formula	space group	observed	method	formation energy [eV per atom]
GaLi₄Br₅	P3m1	-	r²SCAN+rVV10	-1.4
LaPtBi2	P4/nmm	-	r²SCAN+rVV10	-0.8
NbCs₂Br₂Cl₄	I4/mmm	-	r²SCAN+rVV10	-1.9
rocksalt europium monoselenide	Fm3̄m	formation enthalpy -450.4 kJ/mol (298.15 K, derived from mean atomisation enthalpy, Knudsen effusion mass spectrometry)	r²SCAN+rVV10	-2.4
GaAuMg₂Ba	I4mm	-	r²SCAN	-0.5
Sc₄CS	Imma	-	r²SCAN	-1.0
UCuRbS₄	P1̄	-	r²SCAN	-1.2
InCoLa₃	P6₃/mmc	-	r²SCAN	-0.3